Computed values

crystal & space group & functional & magnetic moment [μ_B/atom] \\
\hline
NiV2O6 & P-31m & r2SCAN+U & 0.0 \\
Cs$_2$CuF$_6$ & I4/mmm & DFT-r2SCAN & 0.1 \\
Br$_3$H$_2$Ti & P6$_3$/mmc & r2SCAN+U+rVV10 & 0.0 \\
TiZn$_6$Zr$_2$ & P6/mmm & DFT-r2SCAN & 0.0 \\